When ZrTi₄Nb₃N₈ (R3m) (+1% uniaxial strain parallel to [0001]) is calculated with r2SCAN meta-GGA, the electronic density of states near the Fermi level (within about 0.4 eV) is 0.404 states/eV per atom, the E(ε) − E(0) is 1.168 meV per atom and the uniaxial stress (tension positive) is 3.406 GPa.

When Ta3VSe8 (P3m1) is calculated with DFT (PBE), the electronic density of states near the Fermi level (within about 0.4 eV) is 0.602 states/eV per atom, the degree of spin polarisation around EF is -7.46 % and the largest atomic spin magnetic moment is 1.216 μB.

When ordered TiSi₀.₆₂₅Ge₀.₃₇₅ (P2/m) (+3% uniaxial strain parallel to [001]) is calculated with vdW-DF-cx, the electronic density of states near the Fermi level (within about 0.4 eV) is 0.559 states/eV per atom.

When Ni₇Si₄ (P6̄m2) (ε_biax = +0.5% in the (0001) plane) is calculated with DFT (PBE), the electronic density of states near the Fermi level (within about 0.4 eV) is 0.486 states/eV per atom.

We ran r2SCAN meta-GGA on RuO2 (Pa-3) and found that its electronic density of states near the Fermi level (within about 0.4 eV) is 0.465 states/eV per atom, its shear modulus (VRH average) is 165.2 GPa, its Young's modulus E in the Hill approximation is 421.3 GPa, its elastic stiffness constant C11 is 508.9 GPa, its elastic stiffness constant C12 is 213.4 GPa and its elastic stiffness constant C44 is 178.0 GPa. Experimentally, it has a C44 of 144 GPa (cubic Pa-3, Brillouin scattering).

When SbBN₂ (P6̄m2) is calculated with rev-vdW-DF2, the electronic density of states near the Fermi level (within about 0.4 eV) is 0.209 states/eV per atom.

We ran DFT (PBEsol) on Nb3V3S8 (Pm) (+1.2% biaxial strain in the (100) plane) and found that its electronic density of states near the Fermi level (within about 0.4 eV) is 0.501 states/eV per atom, its E(ε) − E(0) is 2.756 meV per atom and its mean in-plane normal stress in the tension-positive convention is 2.195 GPa.

When CdNi₂O₄ (Fd3̄m) (ε_biax = +1.5% in the (110) plane) is calculated with DFT-LDA, the electronic density of states near the Fermi level (within about 0.4 eV) is 0.595 states/eV per atom, the degree of spin polarisation around EF is 54.80 % and the largest atomic spin magnetic moment is 0.703 μB.

We ran DFT (PBE) on ordered Mo₅Ge₁.₅Si₁.₅ (Fmm2) (under uniaxial strain of -3.6% in the [100] direction, other dimensions fixed) and found that its electronic density of states near the Fermi level (within about 0.4 eV) is 0.598 states/eV per atom, its E(ε) − E(0) is 24.69 meV per atom and its uniaxial stress (tension positive) is -15.41 GPa.

When Ga₄N₃P (P3m1) is calculated with PBE+D3(BJ) (remark: doubtful), the electronic density of states near the Fermi level (within about 0.4 eV) is 0.371 states/eV per atom.

When Ta₂Nb₂ZrWN₆ (P6̄) is calculated with r2SCAN+rVV10, the electronic density of states near the Fermi level (within about 0.4 eV) is 0.118 states/eV per atom.

When RuPtCu₂Al₈ (C2) (ε_biax = +0.5% in the (001) plane) is calculated with DFT (PBE), the electronic density of states near the Fermi level (within about 0.4 eV) is 0.454 states/eV per atom, the E(ε) − E(0) is 0.321 meV per atom and the mean in-plane normal stress in the tension-positive convention is 0.622 GPa.

When NiFe2O4 (Fd-3m) (at 5 GPa) is calculated with DFT (PBE), the electronic density of states near the Fermi level (within about 0.4 eV) is 0.800 states/eV per atom, the degree of spin polarisation around EF is -88.63 % and the largest atomic spin magnetic moment is 1.145 μB. In experiments on NiFe2O4 (inverse spinel, Fd-3m) at ambient pressure, the ordered moment is 4.86 μB (for Fe, tetrahedral A site, neutron diffraction).

When Li₅GeP₃ (C2/c) is calculated with DFT-LDA, the electronic density of states near the Fermi level (within about 0.4 eV) is 0.214 states/eV per atom.

We ran AM05 on Mn₃NiN (manganese nickel nitride) (P4̄m2) and found that its electronic density of states near the Fermi level (within about 0.4 eV) is 0.977 states/eV per atom and its largest atomic spin magnetic moment is 2.394 μB.

When ordered TiS₀.₂₅Se₁.₇₅ (P3m1) is calculated with DFT-LDA, the electronic density of states near the Fermi level (within about 0.4 eV) is 0.567 states/eV per atom.